{"compound": "(100)-oriented Fe3 Ir1 surface", "space_group": "#59", "system": "4.0 Å thick film", "method": "optB88-vdW", "remark": "doubtful: it includes the strain energy of another functional's geometry", "surface energy [J m⁻²]": 2.7}
{"compound": "(101)-oriented In4 Pd1 surface", "space_group": "#125", "system": "6.4 Å thick film", "method": "MACE-MPA-0 (machine-learned potential)", "surface energy [J m⁻²]": 0.5}
{"compound": "(11-20)-oriented Ba1 O6 Pt1 Te1 surface", "space_group": "#149", "system": "7.9 Å thick film", "method": "r2SCAN meta-GGA", "remark": "doubtful: the cells may differ in a second way, such as a distortion that only some of them made, so their differences needn't come from the stated change", "surface energy [J m⁻²]": 1.4}
{"compound": "(110)-oriented Ir4 Ru1 Y5 surface", "space_group": "#123", "system": "9.6 Å thick film", "method": "DFT-LDA", "remark": "doubtful: it includes the strain energy of another functional's geometry", "surface energy [J m⁻²]": 1.9}
{"compound": "(10-10)-oriented Al3 Ni2 Pt1 surface", "space_group": "#164", "system": "7.2 Å thick film", "method": "r2SCAN meta-GGA", "surface energy [J m⁻²]": 1.8}
{"compound": "(100)-oriented Au7 Ca3 Pd2 surface", "space_group": "#12", "system": "4.5 Å thick film", "method": "MS0", "remark": "doubtful: it includes the strain energy of another functional's geometry", "surface energy [J m⁻²]": 1.0}
{"compound": "(010)-oriented Au1 In2 Pd8 surface", "space_group": "#71", "system": "10.6 Å thick film", "method": "r2SCAN meta-GGA", "surface energy [J m⁻²]": 1.5}
{"compound": "(11-20)-oriented Bi1 Cd1 Cl6 K1 surface", "space_group": "#149", "system": "13.8 Å thick film", "method": "HSE06 hybrid DFT", "surface energy [J m⁻²]": 0.2}
{"compound": "(010)-oriented Bi1 Br1 Ca1 S2 surface", "space_group": "#12", "system": "6.0 Å thick film", "method": "HSE06 hybrid DFT", "surface energy [J m⁻²]": 0.6}
{"compound": "CaAgSb", "space_group": "Pnma", "system": "(010) surface, 4.6 Å film", "method": "DFT-LDA", "remark": "doubtful: it includes the strain energy of another functional's geometry", "surface energy [J m⁻²]": 0.9}
{"compound": "Pt4Zn3Ga", "space_group": "I4/mmm", "system": "(100) surface, 6.0 Å film", "method": "PET-OMat-S (machine-learned potential)", "surface energy [J m⁻²]": 1.3}
{"compound": "Co7Ni2", "space_group": "P-31m", "system": "(0001) surface, 12.0 Å film", "method": "EAM (force field)", "surface energy [J m⁻²]": 3.6}
{"compound": "(11-20)-oriented Bi1 Ca2 Sb1 surface", "space_group": "#160", "system": "7.3 Å thick film", "method": "DFT (PBEsol)", "surface energy [J m⁻²]": 0.7}
{"compound": "(100)-oriented Al2 As3 Ga1 surface", "space_group": "#31", "system": "6.0 Å thick film", "method": "PET-OMAD-S (machine-learned potential)", "surface energy [J m⁻²]": 0.8}
{"compound": "(010)-oriented Hg1 Se2 Tl2 surface", "space_group": "#55", "system": "17.1 Å thick film", "method": "DFT (PBEsol)", "surface energy [J m⁻²]": 0.3}
{"compound": "(110)-oriented Ir1 Pt1 W2 surface", "space_group": "#123", "system": "3.9 Å thick film", "method": "HSE12s", "remark": "doubtful: it includes the strain energy of another functional's geometry", "surface energy [J m⁻²]": 3.1}